Simulation summary

When the Al(111)/w-AlN(0001)/Al(111) capacitor in short circuit (8 cation planes thick, fcc Al strained to fit the film, abrupt single-domain model, polarized from bottom to top, with one N vacancy in the layer of cation plane 2 from the bottom, one per 58 Å², neutral cell, planes counted from the interface that the polarization points away from) is calculated with r2SCAN+rVV10 (remark: not checked against measurements; an electrode reconstructed), the ΔE_band relative to EF at cation plane no. 1 (defective − defect-free) is -0.51 eV, the ΔE_band relative to EF at cation plane no. 2 (defective − defect-free) is -0.97 eV, the ΔE_band relative to EF at cation plane no. 3 (defective − defect-free) is -0.71 eV, the ΔE_band relative to EF at cation plane no. 4 (defective − defect-free) is -0.56 eV, the ΔE_band relative to EF at cation plane no. 5 (defective − defect-free) is -0.42 eV and the ΔE_band relative to EF at cation plane no. 6 (defective − defect-free) is -0.29 eV. When the W(110)/w-AlN(0001)/W(110) capacitor in short circuit (8 cation planes thick, bcc W strained to fit the film, abrupt single-domain model, polarized from bottom to top, with one N vacancy in the outermost layer at the top interface, one per 42 Å², neutral cell, planes counted from the interface that the polarization points away from) is calculated with r2SCAN+rVV10 (remark: not checked against measurements), the ΔE_band relative to EF at cation plane no. 1 (defective − defect-free) is -0.01 eV, the ΔE_band relative to EF at cation plane no. 2 (defective − defect-free) is -0.05 eV, the ΔE_band relative to EF at cation plane no. 3 (defective − defect-free) is -0.10 eV, the ΔE_band relative to EF at cation plane no. 4 (defective − defect-free) is -0.14 eV, the ΔE_band relative to EF at cation plane no. 5 (defective − defect-free) is -0.18 eV and the ΔE_band relative to EF at cation plane no. 6 (defective − defect-free) is -0.23 eV.